We ran HSE06+D3(BJ) on 1T-NbS2 in P-3m1 and found that its D(E) averaged from about 0.4 eV below to about 0.4 eV above EF is 0.401 states/eV per atom. We ran v2-sregTM on TaAu3Zn2 in P4/mmm and found that its D(E) averaged from about 0.4 eV below to about 0.4 eV above EF is 0.391 states/eV per atom. We ran MGGAC on Ti4Mo in I4/m and found that its D(E) averaged from about 0.4 eV below to about 0.4 eV above EF is 1.348 states/eV per atom. We ran MN12-L on Zr4CoIr in I422 and found that its D(E) averaged from about 0.4 eV below to about 0.4 eV above EF is 1.045 states/eV per atom. When Sr2Ni2Cu2SiGe in P3m1 ((2+2) SL) is calculated with AM05 (remark: doubtful: differences from other cells or methods may come from unequal k-meshes, smearings or other settings), the D(E) averaged from about 0.4 eV below to about 0.4 eV above EF is 0.488 states/eV per atom. We ran v2-sregTM on LaAmI6 in P-6 ((1+1) SL) (remark: doubtful) and found that its D(E) averaged from about 0.4 eV below to about 0.4 eV above EF is 0.775 states/eV per atom and its spin polarization ratio near the Fermi energy is 85.14 %. When CuAuSn in I4/mmm is calculated with r2SCAN+SOC, the D(E) averaged from about 0.4 eV below to about 0.4 eV above EF is 0.295 states/eV per atom. We ran DFT (PBEsol) on VCrW6 in Pmmn ((2+2) SL) and found that its D(E) averaged from about 0.4 eV below to about 0.4 eV above EF is 0.526 states/eV per atom.